Computed values

We ran PBEsol on CdPo (space group Pnnm) and found that its K_0 is 23 GPa.
We ran r2SCAN+rVV10 on Ir2Cu2AgZn4Al (space group R-3m) and found that its K_0 is 166 GPa.
We ran r²SCAN on Sr4HfTiO8 (space group #55) and found that its K_0 is 123 GPa.
We ran r²SCAN on Mn2Fe2O7 (space group #227) and found that its K_0 is 229 GPa.
We ran r²SCAN on NbV4Ga3 (space group #229) and found that its K_0 is 132 GPa.
We ran PBEsol on Ti17CrO3 (space group #160) and found that its K_0 is 138 GPa.
When Na2FeAlMo2O10 (space group #187) is calculated with r²SCAN, the K_0 is 73 GPa.
We ran r2SCAN+rVV10 on AlGeSe (space group #164) and found that its K_0 is 38 GPa.
We ran r2SCAN+rVV10 on Al2VSe4 (space group #164) and found that its K_0 is 37 GPa.
We ran r2SCAN+rVV10 on SbB2O2F5 (space group #2) and found that its K_0 is 22 GPa.
When PSe2 (space group #4) is calculated with r2SCAN+rVV10, the K_0 is 15 GPa.
When Pt3Ga2As (space group Pnma) is calculated with r²SCAN, the K_0 is 156 GPa.
We ran r2SCAN+rVV10 on Y2SnSe4 (space group #166) and found that its K_0 is 34 GPa.
We ran r²SCAN on ZrOs3B2 (space group P6/mmm) and found that its K_0 is 305 GPa.
When YScO3 (space group #185) is calculated with r²SCAN, the K_0 is 162 GPa.
We ran r²SCAN on Co8Ni15B6 (space group Fm-3m) and found that its K_0 is 237 GPa.
When Ca2VO4 (space group #64) is calculated with r2SCAN+U, the K_0 is 156 GPa.
We ran r2SCAN+U on BaFe2O4 (space group #36) and found that its K_0 is 73 GPa.
When Fe2AlC (space group R-3m) is calculated with PBEsol, the K_0 is 196 GPa.
We ran r2SCAN+U on Mo2O5 (space group #85) and found that its K_0 is 34 GPa.
We ran r²SCAN on La2Co3Ni7 (space group #191) and found that its K_0 is 135 GPa.
We ran r2SCAN+U on Cr2Si5O12 (space group #1) and found that its K_0 is 54 GPa.
When SrGa2BiAs (space group #10) is calculated with r2SCAN+rVV10, the K_0 is 49 GPa.
When Mn2Fe3Ge (space group #194) is calculated with r²SCAN, the K_0 is 123 GPa.